First-principles data

(11-20)-oriented GaAl₄As₃Sb₂ surface (space group R3m), d_slab = 6.2 Å
functional: GGA-PBEsol
specific surface energy: 0.69 J/m2

(11-20)-oriented EuGe2-type CaSi₂ surface, d_slab = 11.6 Å
functional: GGA-PBE
specific surface energy: 0.78 J/m2